Computed values

Compound	Symmetry	Functional	Remark	Formation energy referenced to the Pm-3m phases of La3AlN and Y3AlN [meV atom⁻¹]
tetragonal La2YAlN	P4/mmm, No. 123	LDA	doubtful: the cell and its end members may not have kept one structure	36.16